Ba$_4$MgO$_{12}$Sb$_3$ (Im$\bar{3}$m), (210) surface
functional: r2SCAN meta-GGA
electron work function: 3.37 eV

bismuth indium selenide BiInSe$_2$ (P4/mmm), (201) surface
functional: r²SCAN+rVV10
electron work function: 4.36 eV